Relaxed structures from a DFT study of these cases:
- tricarbonyl(trimethylenemethane)ruthenium adsorbed on a full inhibitor layer of pyridine (bound by pyridine → pyridine*; 1.9 per nm²) on a disordered RuO2 layer on Ru(0001), with 3.8 OH per nm² (a model of ruthenium's native oxide)
- the reaction Ru(tmm)(CO)3 → Ru(tmm)(CO)2* + CO (Ru(tmm)(CO)3 = tricarbonyl(trimethylenemethane)ruthenium) at a full inhibitor layer of pyridine (bound by pyridine → pyridine*; 1.9 per nm²) on a disordered RuO2 layer on Ru(0001), with 3.8 OH per nm² (a model of ruthenium's native oxide)
- the reaction O-H* + Ru(tmm)(CO)3 → O-Ru(CO)3(tmm·H)* (Ru(tmm)(CO)3 = tricarbonyl(trimethylenemethane)ruthenium) at a full inhibitor layer of pyridine (bound by pyridine → pyridine*; 1.9 per nm²) on a disordered RuO2 layer on Ru(0001), with 3.8 OH per nm² (a model of ruthenium's native oxide)
- the reaction [C5H5N]* + Ru(tmm)(CO)3 → [C5H5N]Ru(tmm)(CO)2* + CO (Ru(tmm)(CO)3 = tricarbonyl(trimethylenemethane)ruthenium) at a full inhibitor layer of pyridine (bound by pyridine → pyridine*; 1.9 per nm²) on a disordered RuO2 layer on Ru(0001), with 3.8 OH per nm² (a model of ruthenium's native oxide)
- tricarbonyl(trimethylenemethane)ruthenium adsorbed on a full inhibitor layer of pyridine (bound by pyridine → pyridine*; 1.9 per nm²), less one molecule per cell, on a disordered RuO2 layer on Ru(0001), with 3.8 OH per nm² (a model of ruthenium's native oxide)
- the reaction Ru(tmm)(CO)3 → Ru(tmm)(CO)2* + CO (Ru(tmm)(CO)3 = tricarbonyl(trimethylenemethane)ruthenium) at a full inhibitor layer of pyridine (bound by pyridine → pyridine*; 1.9 per nm²), less one molecule per cell, on a disordered RuO2 layer on Ru(0001), with 3.8 OH per nm² (a model of ruthenium's native oxide)
- the reaction O-H* + Ru(tmm)(CO)3 → O-Ru(CO)3(tmm·H)* (Ru(tmm)(CO)3 = tricarbonyl(trimethylenemethane)ruthenium) at a full inhibitor layer of pyridine (bound by pyridine → pyridine*; 1.9 per nm²), less one molecule per cell, on a disordered RuO2 layer on Ru(0001), with 3.8 OH per nm² (a model of ruthenium's native oxide)
- the reaction [C5H5N]* + Ru(tmm)(CO)3 → [C5H5N]Ru(tmm)(CO)2* + CO (Ru(tmm)(CO)3 = tricarbonyl(trimethylenemethane)ruthenium) at a full inhibitor layer of pyridine (bound by pyridine → pyridine*; 1.9 per nm²), less one molecule per cell, on a disordered RuO2 layer on Ru(0001), with 3.8 OH per nm² (a model of ruthenium's native oxide)

They can include metastable forms and reference structures, such as a clean host or a free molecule. Learned potentials proposed many of the starting structures, and made any amorphous part.

A slab (C22H27N3O38Ru92, net moment 5 μB), relaxed in r2SCAN+rVV10 with the first 25 atoms held:
182
Lattice="13.485 0 0 -6.7425 11.6784 0 0 0 27.5" pbc="T T F"
Ru 1.348 0.779 6
Ru 4.045 0.779 6
Ru 6.742 0.779 6
Ru 9.439 0.779 6
Ru 12.136 0.779 6
Ru 0 3.114 6
Ru 2.697 3.114 6
Ru 5.394 3.114 6
Ru 8.091 3.114 6
Ru 10.788 3.114 6
Ru -1.349 5.45 6
Ru 1.348 5.45 6
Ru 4.045 5.45 6
Ru 6.742 5.45 6
Ru 9.439 5.45 6
Ru -2.697 7.786 6
Ru 0 7.786 6
Ru 2.697 7.786 6
Ru 5.394 7.786 6
Ru 8.091 7.786 6
Ru -4.046 10.121 6
Ru -1.349 10.121 6
Ru 1.348 10.121 6
Ru 4.045 10.121 6
Ru 6.742 10.121 6
Ru 5.392 1.562 8.023
Ru 1.344 3.898 8.03
Ru 9.427 3.876 8.016
Ru -2.676 6.225 8.023
Ru -0.023 6.239 8.039
Ru 8.082 6.254 8.035
Ru -1.353 8.564 8.044
Ru 1.349 8.563 8.036
Ru 6.745 8.558 8.035
Ru -5.372 10.914 8.036
Ru -2.709 10.893 8.034
Ru 0.008 1.538 8.074
Ru 10.783 1.531 8.072
Ru 2.672 1.569 8.074
Ru 8.103 1.55 8.072
Ru -1.357 3.896 8.059
Ru 4.044 3.898 8.054
Ru 6.752 3.873 8.056
Ru 2.724 6.239 8.051
Ru 5.395 6.225 8.06
Ru -4.049 8.545 8.051
Ru 4.07 8.592 8.071
Ru -0.003 10.896 8.053
Ru 2.714 10.88 8.09
Ru 5.396 10.912 8.061
Ru 9.436 5.415 10.013
Ru 1.339 5.528 10.031
Ru 6.679 0.741 10.105
Ru 4.047 0.869 10.102
Ru 5.405 3.082 10.108
Ru 10.729 3.082 10.057
Ru -0.027 3.184 10.075
Ru 6.76 5.411 10.076
Ru 4.085 5.464 10.148
Ru -2.706 7.723 10.091
Ru -0.029 7.797 10.114
Ru 2.771 7.796 10.109
Ru -3.976 10.049 10.113
Ru 1.244 10.025 10.128
Ru -1.304 10.123 10.123
Ru 6.826 10.255 10.06
Ru 1.316 0.84 10.228
Ru 9.439 0.849 10.216
Ru 12.172 0.849 10.206
Ru 8.107 3.033 10.158
Ru 2.625 3.17 10.153
Ru -1.313 5.445 10.206
Ru 5.429 7.711 10.158
Ru 8.144 7.795 10.163
Ru 4.241 10.071 10.274
O 2.576 10.73 11.394
O -0.668 4.228 11.789
O 9.072 2.082 11.894
O 9.526 5.009 11.903
O -2.818 9.791 11.856
O 6.529 0.46 11.999
O 4.02 1.31 11.979
O 6.703 5.046 12.032
O 1.141 6.057 11.99
O 2.268 3.455 12.101
O 5.611 7.472 12.116
O 2.971 7.914 12.106
O 1.339 1.086 12.231
O 12.001 1.246 12.152
O 8.364 7.632 12.229
O 5.052 10.084 12.19
Ru -3.906 11.513 12.309
Ru 6.53 11.468 12.316
Ru 4.157 3.258 12.358
O 4.099 5.293 12.36
Ru 6.75 8.985 12.361
Ru 7.07 2.268 12.563
Ru -3.074 7.931 12.65
Ru 1.644 9.301 12.634
Ru -2.179 5.409 12.732
Ru -0.336 7.44 12.687
Ru -0.88 10.319 12.746
O -5.391 10.365 12.876
Ru 0.843 4.491 13.141
Ru 8.158 5.72 13.113
Ru 2.606 6.389 13.257
O 5.483 2.653 13.473
Ru 5.714 5.983 13.458
O -1.515 8.614 13.621
O 8.029 3.795 13.653
O 10.987 3.802 13.829
O -0.549 5.775 13.812
O -3.483 6.401 13.819
O 1.237 7.79 13.831
O 0.706 10.475 13.767
O 0.184 2.956 13.943
O -2.438 11.236 13.854
H 7.898 0.406 14.037
H 4.613 0.457 14.049
Ru 9.506 2.504 14.003
Ru 11.967 2.078 14.077
H 4.329 9.424 14.143
O 7.816 1.376 14.228
O 13.094 0.384 14.375
O 10.482 0.927 14.445
O 7.215 6.662 14.46
O 4.192 6.852 14.514
N 6.341 9.191 14.47
H 0.5 0.715 14.569
O 2.238 4.834 14.615
H 6.144 4 14.814
O 5.514 4.727 14.918
H -5.14 9.037 14.944
C 5.096 9.39 14.903
H 4.127 6.271 15.29
C 7.353 9.188 15.349
H 1.775 5.188 15.387
H 9.55 5.024 15.531
H 4.033 2.985 15.567
H 1.691 2.201 15.696
H -1.018 4.543 15.663
N 9.251 3.018 15.945
N -1.37 2.543 16.051
C 4.312 2.142 16.188
C 4.807 9.571 16.248
C 2.026 1.397 16.347
H 5.377 1.967 16.293
C 9.185 4.321 16.27
C 3.412 1.047 16.354
C -1.084 3.795 16.446
H 8.898 1.065 16.493
H 3.776 9.717 16.546
H 1.299 0.631 16.596
H 11.796 0.577 16.559
C 7.143 9.366 16.702
C 8.824 2.092 16.823
C 12.013 1.56 16.959
C 5.844 9.553 17.164
C 3.79 0.094 17.35
H 7.987 9.341 17.379
C 8.666 4.738 17.482
H -1.901 11.541 17.471
H -3.646 10.976 17.594
H 8.606 5.799 17.685
C -0.908 4.102 17.783
O 2.322 5.023 17.811
C 2.641 3.933 17.98
Ru 3.188 2.11 18.131
C 8.308 2.447 18.054
H -0.684 5.123 18.063
H 5.651 9.682 18.224
C 12.184 1.805 18.309
C 8.213 3.792 18.39
H 7.968 1.674 18.731
C -1.018 3.096 18.733
H 12.102 0.987 19.012
C 4.683 2.383 19.282
H 7.783 4.091 19.338
C 1.977 1.505 19.48
H -0.875 3.31 19.785
O 5.59 2.523 19.972
O 1.254 1.107 20.278

A slab (C22H27N3O38Ru92, net moment 4.9 μB), relaxed in r2SCAN+rVV10 with the first 25 atoms held:
182
Lattice="13.485 0 0 -6.7425 11.6784 0 0 0 27.5" pbc="T T F"
Ru 1.348 0.779 6
Ru 4.045 0.779 6
Ru 6.742 0.779 6
Ru 9.439 0.779 6
Ru 12.136 0.779 6
Ru 0 3.114 6
Ru 2.697 3.114 6
Ru 5.394 3.114 6
Ru 8.091 3.114 6
Ru 10.788 3.114 6
Ru -1.349 5.45 6
Ru 1.348 5.45 6
Ru 4.045 5.45 6
Ru 6.742 5.45 6
Ru 9.439 5.45 6
Ru -2.697 7.786 6
Ru 0 7.786 6
Ru 2.697 7.786 6
Ru 5.394 7.786 6
Ru 8.091 7.786 6
Ru -4.046 10.121 6
Ru -1.349 10.121 6
Ru 1.348 10.121 6
Ru 4.045 10.121 6
Ru 6.742 10.121 6
Ru 5.391 1.563 8.023
Ru 1.344 3.899 8.031
Ru 9.427 3.876 8.016
Ru -2.676 6.225 8.024
Ru -0.023 6.239 8.039
Ru 8.082 6.254 8.035
Ru -1.353 8.564 8.044
Ru 1.35 8.563 8.036
Ru 6.745 8.559 8.035
Ru -5.371 10.915 8.036
Ru -2.709 10.893 8.034
Ru 0.009 1.538 8.074
Ru 10.783 1.532 8.072
Ru 2.671 1.569 8.074
Ru 8.103 1.551 8.072
Ru -1.357 3.897 8.059
Ru 4.044 3.899 8.054
Ru 6.752 3.874 8.055
Ru 2.724 6.239 8.051
Ru 5.396 6.225 8.06
Ru -4.049 8.544 8.051
Ru 4.071 8.592 8.072
Ru -0.003 10.896 8.052
Ru 2.714 10.88 8.09
Ru 5.396 10.912 8.061
Ru 9.436 5.416 10.014
Ru 1.341 5.528 10.031
Ru 6.679 0.741 10.103
Ru 4.047 0.869 10.101
Ru 5.403 3.083 10.108
Ru 10.729 3.082 10.057
Ru -0.026 3.183 10.075
Ru 6.76 5.411 10.075
Ru 4.085 5.466 10.149
Ru -2.706 7.723 10.092
Ru -0.029 7.797 10.114
Ru 2.771 7.796 10.109
Ru -3.974 10.049 10.114
Ru 1.243 10.026 10.128
Ru -1.304 10.124 10.122
Ru 6.827 10.254 10.059
Ru 1.315 0.841 10.231
Ru 9.438 0.849 10.216
Ru 12.171 0.851 10.205
Ru 8.108 3.035 10.158
Ru 2.625 3.171 10.151
Ru -1.311 5.446 10.207
Ru 5.431 7.712 10.157
Ru 8.143 7.798 10.162
Ru 4.241 10.072 10.274
O 2.575 10.731 11.394
O -0.665 4.229 11.789
O 9.065 2.084 11.895
O 9.529 5.005 11.904
O -2.818 9.79 11.857
O 6.528 0.462 11.999
O 4.022 1.309 11.977
O 6.705 5.041 12.032
O 1.144 6.057 11.99
O 2.276 3.456 12.102
O 5.613 7.473 12.116
O 2.974 7.915 12.106
O 1.341 1.089 12.233
O 12.001 1.249 12.151
O 8.365 7.635 12.227
O 5.053 10.087 12.189
Ru -3.906 11.514 12.309
Ru 6.532 11.471 12.315
Ru 4.164 3.255 12.36
O 4.105 5.291 12.363
Ru 6.75 8.987 12.36
Ru 7.065 2.268 12.565
Ru -3.073 7.93 12.649
Ru 1.644 9.301 12.634
Ru -2.177 5.409 12.732
Ru -0.334 7.439 12.688
Ru -0.879 10.32 12.745
O -5.391 10.366 12.877
Ru 0.847 4.491 13.142
Ru 8.159 5.719 13.11
Ru 2.61 6.388 13.257
O 5.48 2.647 13.486
Ru 5.721 5.982 13.457
O -1.514 8.613 13.619
O 8.027 3.794 13.654
O 10.988 3.803 13.829
O -0.547 5.774 13.813
O -3.485 6.399 13.818
O 1.24 7.788 13.831
O 0.708 10.475 13.767
O 0.187 2.957 13.943
O -2.436 11.236 13.854
H 7.899 0.407 14.034
H 4.616 0.458 14.049
Ru 9.507 2.503 14.002
Ru 11.969 2.079 14.077
H 4.327 9.421 14.137
O 7.817 1.376 14.226
O 13.096 0.386 14.374
O 10.484 0.928 14.444
O 7.221 6.669 14.455
O 4.198 6.848 14.511
N 6.339 9.194 14.468
H 0.501 0.717 14.568
O 2.242 4.834 14.615
H 6.165 4.007 14.82
O 5.528 4.729 14.922
H -5.143 9.043 14.946
C 5.092 9.391 14.9
H 4.132 6.268 15.288
C 7.35 9.194 15.349
H 1.777 5.187 15.387
H 9.547 5.022 15.532
H 4.04 2.992 15.581
H 1.696 2.203 15.696
H -1.02 4.543 15.663
N 9.251 3.015 15.944
N -1.37 2.543 16.05
C 4.317 2.145 16.197
C 4.801 9.573 16.244
C 2.031 1.396 16.342
H 5.382 1.97 16.303
C 9.18 4.319 16.269
C 3.418 1.047 16.351
C -1.085 3.795 16.445
H 8.903 1.061 16.492
H 3.769 9.717 16.539
H 1.305 0.627 16.584
H 11.799 0.577 16.557
C 7.136 9.374 16.702
C 8.824 2.089 16.821
C 12.015 1.56 16.957
C 5.836 9.559 17.161
C 3.794 0.086 17.34
H 7.979 9.351 17.38
C 8.654 4.734 17.479
H -1.897 11.534 17.462
H -3.641 10.967 17.576
H 8.59 5.795 17.681
C -0.911 4.102 17.784
O 2.321 5.01 17.828
C 2.638 3.919 17.994
Ru 3.187 2.096 18.136
C 8.302 2.442 18.05
H -0.689 5.123 18.064
H 5.641 9.688 18.22
C 12.183 1.804 18.307
C 8.2 3.787 18.385
H 7.962 1.669 18.726
C -1.021 3.095 18.733
H 12.101 0.985 19.01
C 4.679 2.362 19.292
H 7.765 4.085 19.33
C 1.973 1.48 19.476
H -0.879 3.309 19.785
O 5.587 2.497 19.98
O 1.249 1.072 20.268

A slab (C22H27N3O38Ru92, net moment 1.7 μB), relaxed in r2SCAN+rVV10 with the first 25 atoms held:
182
Lattice="13.485 0 0 -6.7425 11.6784 0 0 0 27.5" pbc="T T F"
Ru 1.348 0.779 6
Ru 4.045 0.779 6
Ru 6.742 0.779 6
Ru 9.439 0.779 6
Ru 12.136 0.779 6
Ru 0 3.114 6
Ru 2.697 3.114 6
Ru 5.394 3.114 6
Ru 8.091 3.114 6
Ru 10.788 3.114 6
Ru -1.349 5.45 6
Ru 1.348 5.45 6
Ru 4.045 5.45 6
Ru 6.742 5.45 6
Ru 9.439 5.45 6
Ru -2.697 7.786 6
Ru 0 7.786 6
Ru 2.697 7.786 6
Ru 5.394 7.786 6
Ru 8.091 7.786 6
Ru -4.046 10.121 6
Ru -1.349 10.121 6
Ru 1.348 10.121 6
Ru 4.045 10.121 6
Ru 6.742 10.121 6
Ru 5.394 1.564 8.024
Ru 1.341 3.895 8.026
Ru 9.425 3.873 8.017
Ru -2.676 6.223 8.022
Ru -0.025 6.243 8.031
Ru 2.722 6.242 8.042
Ru 8.08 6.253 8.032
Ru -4.048 8.543 8.041
Ru -1.351 8.562 8.04
Ru 1.35 8.576 8.039
Ru 6.743 8.559 8.039
Ru -5.376 10.912 8.032
Ru -2.707 10.896 8.029
Ru 0.005 1.536 8.07
Ru 10.779 1.53 8.078
Ru 2.671 1.566 8.072
Ru 8.1 1.551 8.08
Ru -1.358 3.898 8.056
Ru 4.045 3.901 8.05
Ru 6.753 3.873 8.057
Ru 5.394 6.232 8.063
Ru 4.074 8.597 8.08
Ru 0.006 10.902 8.058
Ru 2.718 10.88 8.088
Ru 5.391 10.909 8.074
Ru 9.429 5.411 10.009
Ru 1.336 5.525 10.016
Ru 6.673 0.742 10.123
Ru 4.051 0.873 10.102
Ru 5.398 3.086 10.109
Ru 10.733 3.085 10.057
Ru -0.03 3.18 10.071
Ru 2.626 3.173 10.136
Ru 6.754 5.414 10.074
Ru 4.077 5.471 10.143
Ru -2.709 7.72 10.083
Ru -0.026 7.811 10.117
Ru 2.754 7.799 10.101
Ru 8.137 7.794 10.147
Ru -3.973 10.049 10.096
Ru -1.305 10.123 10.102
Ru 6.819 10.247 10.07
Ru 1.306 0.843 10.221
Ru 9.43 0.841 10.236
Ru 12.165 0.849 10.214
Ru 8.11 3.033 10.166
Ru -1.313 5.45 10.205
Ru 5.425 7.724 10.18
Ru 1.245 10.038 10.156
Ru 4.233 10.069 10.314
O 2.576 10.754 11.413
O -0.691 4.197 11.779
O -2.822 9.791 11.839
O 9.023 2.055 11.925
O 9.494 4.979 11.894
O 6.518 0.429 12.025
O 4.032 1.319 11.978
O 6.676 5.037 12.024
O 1.114 6.028 11.965
O 2.276 3.455 12.086
O 2.883 7.922 12.078
O 1.328 1.099 12.21
O 11.991 1.248 12.172
O 5.611 7.478 12.154
O 8.345 7.606 12.215
O 4.081 5.306 12.337
O 5.071 10.072 12.264
Ru -3.913 11.529 12.257
Ru 6.511 11.461 12.323
Ru 4.159 3.264 12.357
Ru 6.781 8.98 12.386
Ru 7.036 2.242 12.579
Ru -0.393 7.391 12.619
Ru -3.119 7.915 12.612
Ru -2.208 5.385 12.708
Ru 1.572 9.293 12.732
Ru -0.957 10.291 12.738
O -5.375 10.394 12.795
Ru 0.829 4.462 13.12
Ru 8.126 5.696 13.111
Ru 2.57 6.375 13.229
O 5.436 2.602 13.532
Ru 5.697 5.964 13.462
O 7.991 3.775 13.621
O -1.555 8.579 13.582
O 10.982 3.81 13.817
O -0.572 5.737 13.787
O -3.509 6.389 13.788
O 1.12 7.739 13.815
O -2.499 11.241 13.871
H 4.554 0.474 13.998
Ru 9.476 2.545 14.019
O 0.199 2.933 13.951
H 3.62 8.892 14.04
O 0.509 10.444 13.988
H 3.372 10.678 13.999
H 7.856 0.417 14.061
Ru 11.971 2.092 14.079
O 7.793 1.382 14.262
C 2.952 9.714 14.27
O 13.082 0.381 14.399
H -4.465 9.015 14.445
O 10.478 0.992 14.494
O 7.191 6.601 14.485
O 4.171 6.849 14.504
H 0.483 0.712 14.607
O 2.254 4.789 14.561
N 6.958 9.122 14.617
H 5.602 3.809 14.673
O 5.455 4.734 14.94
H 4.957 9.281 14.993
C 8.193 9.13 15.135
H 4.125 6.204 15.233
H 1.796 5.075 15.363
H 9.999 5.103 15.429
C 5.93 9.267 15.447
H -0.938 4.552 15.642
C 2.517 9.662 15.674
H 2.023 7.562 15.762
H 9.36 0.104 15.908
N 9.187 3.266 15.933
C -1.059 8.566 15.997
N -1.385 2.575 16.052
Ru 0.301 9.964 16.098
C 9.408 4.574 16.162
C -0.804 11.542 16.215
O -1.764 7.707 16.266
C 2.054 8.488 16.312
C -1.057 3.821 16.435
C 2.336 10.869 16.41
O 5.325 0.793 16.464
C -5.047 9.281 16.486
H 11.687 0.634 16.584
H 8.228 1.552 16.563
C 8.433 2.581 16.811
H -4.024 9.285 16.837
C 6.084 9.408 16.819
C 11.927 1.615 16.973
C 8.885 5.229 17.262
H 9.07 6.29 17.366
H 2.176 8.404 17.388
C 7.361 9.42 17.353
H 5.201 9.514 17.437
H 2.482 10.857 17.487
C -0.918 4.148 17.772
C 7.895 3.171 17.939
C 0.203 9.792 17.934
H -0.676 5.168 18.041
C 8.113 4.523 18.17
C 12.052 1.881 18.325
H 7.52 9.539 18.419
H 7.284 2.573 18.602
C -1.113 3.168 18.737
H 11.899 1.081 19.038
H 7.674 5.016 19.029
O 0.153 9.691 19.077
H -1.014 3.403 19.789

A slab (C15H21N3O35Ru91, net moment 4.8 μB), relaxed in r2SCAN+rVV10 with the first 25 atoms held:
165
Lattice="13.485 0 0 -6.7425 11.6784 0 0 0 27.5" pbc="T T F"
Ru 1.348 0.779 6
Ru 4.045 0.779 6
Ru 6.742 0.779 6
Ru 9.439 0.779 6
Ru 12.136 0.779 6
Ru 0 3.114 6
Ru 2.697 3.114 6
Ru 5.394 3.114 6
Ru 8.091 3.114 6
Ru 10.788 3.114 6
Ru -1.349 5.45 6
Ru 1.348 5.45 6
Ru 4.045 5.45 6
Ru 6.742 5.45 6
Ru 9.439 5.45 6
Ru -2.697 7.786 6
Ru 0 7.786 6
Ru 2.697 7.786 6
Ru 5.394 7.786 6
Ru 8.091 7.786 6
Ru -4.046 10.121 6
Ru -1.349 10.121 6
Ru 1.348 10.121 6
Ru 4.045 10.121 6
Ru 6.742 10.121 6
Ru 5.392 1.563 8.022
Ru 1.344 3.898 8.031
Ru 9.427 3.877 8.019
Ru -2.677 6.224 8.025
Ru -0.023 6.24 8.038
Ru 2.723 6.239 8.047
Ru 8.082 6.254 8.038
Ru -1.354 8.564 8.043
Ru 1.348 8.563 8.034
Ru 6.746 8.559 8.037
Ru -5.371 10.914 8.036
Ru -2.709 10.892 8.033
Ru 0.008 1.54 8.073
Ru 10.784 1.531 8.072
Ru 2.672 1.568 8.071
Ru 8.103 1.551 8.074
Ru -1.357 3.897 8.061
Ru 4.044 3.901 8.053
Ru 6.754 3.875 8.056
Ru 5.396 6.225 8.06
Ru -4.05 8.544 8.052
Ru 4.072 8.593 8.069
Ru -0.004 10.897 8.053
Ru 2.715 10.881 8.089
Ru 5.398 10.912 8.062
Ru 9.434 5.417 10.019
Ru 1.341 5.528 10.028
Ru 6.679 0.743 10.105
Ru 4.048 0.87 10.098
Ru 5.403 3.085 10.102
Ru 10.731 3.082 10.059
Ru -0.026 3.185 10.079
Ru 2.628 3.173 10.146
Ru 6.758 5.409 10.081
Ru 4.082 5.467 10.145
Ru -2.707 7.722 10.093
Ru -0.03 7.798 10.111
Ru 2.768 7.801 10.098
Ru -3.976 10.047 10.114
Ru 1.244 10.027 10.125
Ru -1.304 10.123 10.124
Ru 6.829 10.256 10.062
Ru 1.32 0.842 10.217
Ru 9.438 0.85 10.216
Ru 12.176 0.852 10.209
Ru 8.11 3.034 10.162
Ru -1.31 5.445 10.209
Ru 5.43 7.713 10.154
Ru 8.143 7.795 10.17
Ru 4.244 10.072 10.275
O 2.576 10.737 11.39
O -0.656 4.234 11.796
O 9.062 2.08 11.894
O 9.515 5.012 11.911
O -2.82 9.79 11.857
O 6.523 0.466 12.003
O 4.031 1.312 11.973
O 6.691 5.032 12.039
O 1.142 6.065 11.982
O 2.295 3.455 12.105
O 5.619 7.464 12.113
O 2.965 7.948 12.089
O 1.343 1.084 12.22
O 12.008 1.249 12.158
O 8.348 7.621 12.246
O 5.054 10.083 12.195
O 4.088 5.302 12.343
Ru -3.9 11.517 12.305
Ru 6.532 11.467 12.32
Ru 4.183 3.246 12.36
Ru 6.752 8.984 12.364
Ru 7.07 2.263 12.59
Ru 1.632 9.32 12.631
Ru -2.179 5.411 12.729
Ru -0.344 7.445 12.683
Ru -3.086 7.929 12.652
Ru -0.889 10.325 12.747
O -5.384 10.366 12.867
Ru 0.872 4.505 13.145
Ru 8.14 5.702 13.129
Ru 2.604 6.417 13.239
O 5.476 2.606 13.534
Ru 5.69 5.99 13.46
O -1.525 8.614 13.618
O 8.034 3.777 13.654
O 11.002 3.807 13.825
O -0.547 5.782 13.8
O -3.49 6.395 13.821
O 1.234 7.806 13.818
O 0.694 10.483 13.773
O 0.219 2.963 13.934
O -2.45 11.251 13.859
H 7.916 0.397 14.04
H 4.614 0.472 14.038
Ru 9.526 2.502 14.002
Ru 11.998 2.092 14.076
O 7.844 1.367 14.234
H 4.366 9.501 14.183
O 13.138 0.409 14.385
O 10.519 0.939 14.462
O 7.177 6.6 14.506
O 4.186 6.953 14.459
N 6.375 9.189 14.47
H 0.54 0.761 14.557
O 2.216 4.947 14.644
H 5.65 3.863 14.732
H 3.019 4.396 14.698
O 5.26 4.736 14.902
H -5.104 8.97 14.901
C 5.145 9.433 14.928
H 4.091 6.451 15.284
C 7.405 9.155 15.327
H 9.612 5.022 15.524
H -0.907 4.561 15.638
N 9.302 3.018 15.943
N -1.3 2.57 16.046
C 9.271 4.321 16.276
C 4.892 9.617 16.279
C -0.962 3.815 16.422
H 8.935 1.069 16.492
H 11.857 0.611 16.575
H 3.874 9.798 16.6
C 7.232 9.345 16.684
C 8.898 2.094 16.832
C 12.113 1.59 16.96
C 5.949 9.568 17.172
H 8.093 9.311 17.337
C 8.82 4.738 17.514
C -0.701 4.118 17.747
H 8.79 5.798 17.727
H -0.431 5.133 18.007
C 8.449 2.45 18.089
H 5.782 9.705 18.235
C 12.362 1.831 18.298
C 8.399 3.793 18.439
C -0.784 3.116 18.703
H 8.128 1.675 18.773
H 12.292 1.015 19.005
H 8.028 4.097 19.41
H -0.58 3.33 19.745
